DFT results

- Al2 I2 P2 Zn1 (C2), ε_biax = -2% in the (001) plane: GGA-PBE average electron effective mass 0.48 m₀
- Hf1 Li2 O6 W1 (R3), ε_[0001] = +3.6%, uniaxial: GLLB-SC (remark: doubtful) average electron effective mass 1.88 m₀
- Hf1 S8 Ti1 Zr2 (C222), (100) in-plane biaxial strain of +3%, no out-of-plane cell relaxation: GFN1-xTB (tight binding) (remark: doubtful) average electron effective mass 5.22 m₀
- Al1 O3 Y1 (R32): r²SCAN average electron effective mass 0.56 m₀
- ScTlS2 (P63/mmc), -1.2% biaxial strain in the (10-10) plane: GGA-PBE (remark: doubtful) average electron effective mass 0.45 m₀
- Br4 Cu1 Sc1 (C2/m): PBE+D3(BJ) (remark: doubtful) average electron effective mass 1.15 m₀
- Cd1 N2 Rb1 Y1 (Ima2): revTPSS average electron effective mass 0.28 m₀
- Ag1 Br3 Li2 (C2/m): GGA-PBE average electron effective mass 0.32 m₀